Computed values

Task: estimate the r²SCAN on r²SCAN+rVV10 geometries result for a surface N atom (bonded to H and Si, and to Si of the adsorbate; 1.1 Å below the adsorbate-free surface's top heavy atom) beside intact adsorbed SiCl4 on amorphous Si3N4 slab terminated by NH2 (4.3 nm⁻²) and NH (4.3 nm⁻²) (adsorbate coverage of 0.86 per nm²) (remark: one small patch, and a learned potential made the glass; the surface is metastable, as it has a lower form; a bond of the surface opens).
Answer: Bader effective charge of nitrogen in the ground state -1.96 e and net Bader charge of the core-ionized nitrogen atom, core-hole charge included -1.58 e